First-principles data

## GdY₂N₃ (P3̄m1)
r2SCAN results
effective mass of electrons: 0.17 mₑ

## Cu6AlSi (P4/mmm)
r2SCAN results
mean Cu Bader volume: 12.4 Å³
mean Al Bader volume: 7.1 Å³
mean Si Bader volume: 13.3 Å³